Simulation summary

Calculations on Tl2SrZn2S4 (C2/m) with vdW-DF2 yield a formation energy from the elements of -1.19 eV per atom.